DFT results

Crystal & Symmetry & System & Theory & Adsorption energy of intact H$_{2}$O (r²SCAN) [eV] \\
\hline
chromium aluminum carbide MAX phase & - & (0001) slab & r²SCAN & -0.94 \\
Au$_{2}$PdTi & #59 & (001) slab & r²SCAN & -0.69 \\
NiTc$_{3}$ & #194 & (0001) slab & r²SCAN & -0.49 \\
HfCu2 & P6/mmm & (11-20) surface & r²SCAN & -0.99 \\